First-principles data

IrAsTe in P2<sub>1</sub>3, oxygen replacing arsenic, sublattice concentration 1/8 by HSE06 (remark: doubtful) → net spin moment of the cell 0.500 μB, largest spin moment on one atom 0.131 μB
L21 Co<sub>2</sub>FeAl, tin replacing aluminum, sublattice concentration 1/8 by HSE06 → net spin moment of the cell 41.12 μB, largest spin moment on one atom 3.202 μB